Al-site Zn (ZnAl) (8-fold site) in NbCo₂Al₃ (P4/mmm) (1 of 12 replaced) was studied in DFT-LDA, where its density of states within about 0.4 eV of the Fermi energy equals 0.512 states/eV per atom.
Within HISS, the neutral C vacancy (VC) (site 3 of 3) in NbSi₄C₅ (I-4m2) (supercell of 50 atoms) is found to have a density of states within about 0.4 eV of the Fermi energy of 0.119 states/eV per atom.
The (110) surface of Fr2ScInCl6 (Fm-3m) (7.7 Å film) was studied in HSE06 hybrid DFT, where its ⟨dNN⟩ equals 2.742 Å, its z_max − z_min of the slab's atomic positions equals 6.585 Å and its minimum interatomic distance equals 2.404 Å.
Within MEAM (force field), CoPt (P4/nmm) is found to have a polycrystalline shear modulus in the Voigt-Reuss-Hill approximation of 77.11 GPa, a Hill-averaged Young's modulus of 208.2 GPa, a stiffness matrix element C11 of 369.2 GPa, a stiffness matrix element C12 of 178.8 GPa, a stiffness matrix element C13 of 180.4 GPa and a stiffness matrix element C33 of 285.2 GPa. As measured, CoPt (phase not stated) has a Young's modulus of 196.13 GPa (tempered after quenching, partly ordered).
Within HSE06 hybrid DFT, the (11-20) surface of LiTbSe₂ (R-3m) (thickness t = 8.1 Å) is found to have a magnetic moment of 1.50 μ_B/atom.
Within HISS, the (001) surface of cesium tribromide (CsBr₃) (Pnma) (thickness t = 14.3 Å) is found to have an ionization potential of 7.63 eV.
Within r2SCAN meta-GGA, the neutral Sn vacancy (VSn) in CsKZnSn (P2₁/m) (32-atom simulation cell, with respect to the elemental phases) is found to have a formation energy of 2.22 eV.
Within r2SCAN meta-GGA, the (110) surface of Rh₂AgSi (P4/mmm) (thickness t = 8.1 Å) is found to have a ⟨dNN⟩ of 2.521 Å, a z_max − z_min of the slab's atomic positions of 6.141 Å and a minimum interatomic distance of 2.390 Å.